Computed values

gaseous GeH(NMe2)2, name: bis(dimethylamido)hydridogermanium by binary-encounter-Bethe (BEB) theory on G0W0 levels//ωB97X-D3(BJ) (remark: not checked against measurements) → total electron-impact ionization cross section at 8 eV 0.162 Å², total electron-impact ionization cross section at 10 eV 0.873 Å², total electron-impact ionization cross section at 12 eV 1.84 Å², total electron-impact ionization cross section at 15 eV 3.98 Å², total electron-impact ionization cross section at 20 eV 8.78 Å², total electron-impact ionization cross section at 30 eV 15.6 Å²
MgZnO2 (space group Pmc21), Rh on Zn's site, an ordered alloy by r2SCAN with HSE06 band edges (remark: less sure for a partly filled d or f shell; a charge may not be stable; an unsure finite-size correction; the host's gap may be too narrow) → (+2/+3) thermodynamic transition level above the valence band edge 0.15 eV, (+2/+3) thermodynamic transition level below the conduction band edge 3.72 eV
Rh(Me-amd) adsorbed on Si-terminated MnP-type RhSi(011) (axes b < a < c) precovered with 15.2 Si per nm², 1.58 nm² cell, Me-amd: N,N'-dimethylacetamidinate by rev-vdW-DF2 → Bader charge on the adsorbate (net) -1.54 e, adsorption-induced work function change -0.87 eV, highest harmonic wavenumber of the adsorbate 3081 1/cm
GaAl3P4 (space group P-43m), Ge on Ga's site, an ordered alloy by r2SCAN with HSE06 band edges (remark: a further charge may be stable; this method missed its lab check) → max. stable charge state q 1 e, lowest stable charge state 0.00 e